Calculations on VCsCl₆ (No. 12) with HSE06 hybrid DFT yield a shortest distance between two atoms of 2.224 Å.
With HSE06 hybrid DFT, we obtain for SnInI₃ (No. 12) a shortest distance between two atoms of 2.980 Å.
With r2SCAN meta-GGA, we obtain for Cu2Ru3O8 (C2/m) a shortest distance between two atoms of 1.928 Å.
With r2SCAN meta-GGA, we obtain for Zr₄C₂O (No. 12) a shortest distance between two atoms of 2.270 Å.
With HSE06 hybrid DFT, we obtain for scandium niobate (ScNbO₄) (No. 12) a shortest distance between two atoms of 1.791 Å.
Calculations on VLaOSe₂ (No. 12) with r2SCAN meta-GGA yield a shortest distance between two atoms of 1.979 Å.
With DFT (PBEsol), we obtain for PtPdTeSe3 (Pc) a shortest distance between two atoms of 2.405 Å.
With HSE06 hybrid DFT, we obtain for Mn₃Cd₂O₈ (No. 12) (remark: not the ground state) a shortest distance between two atoms of 1.842 Å.
With r2SCAN meta-GGA, we obtain for cobalt diselenide (CoSe₂) (No. 12) a shortest distance between two atoms of 2.332 Å.
With DFT (PBEsol), we obtain for BiLaO₃ (No. 14) a shortest distance between two atoms of 2.195 Å.
Calculations on Mg₃SSe₂ (No. 9) with HSE06 hybrid DFT yield a shortest distance between two atoms of 2.459 Å.
With r2SCAN meta-GGA, we obtain for CuLa₂Si₂ (No. 12) a shortest distance between two atoms of 2.394 Å.